{"formula": "hexagonal Li₃Sb", "sg": "P6₃/mmc", "xc": "a calculation of effective masses (r2SCAN on HSE06's structure, without spin-orbit coupling)", "r²SCAN mean hole effective mass mh* [m₀]": 0.76, "electron DOS mass [m₀]": 0.47, "smallest principal value of the conduction-band effective mass tensor [m₀]": 0.24, "largest principal value of the conduction-band effective mass tensor [m₀]": 0.34, "energy of the next band above the CBM at the same k-point, relative to the CBM [eV]": 4.19, "m*_DOS,h [m₀]": 1.45}